* triclinic C12H11ClN4O (P-1): r2SCAN+rVV10 occupation n_2p per C atom 2.6, C 2p-band center vs. VBM (occupied states) -5.00 eV, occupation n_1s per H atom 0.6, H 1s-band center vs. VBM (occupied states) -5.95 eV, occupation n_2p per O atom 4.6, O 2p-band center vs. VBM (occupied states) -3.32 eV
* trigonal Ba2CaPo3 (P-3m1): r2SCAN+rVV10 occupation n_5p per Ba atom 6.0, Ba 5p-band center vs. VBM (occupied states) -13.06 eV, occupation n_6p per Po atom 5.4, Po 6p-band center vs. VBM (occupied states) -1.30 eV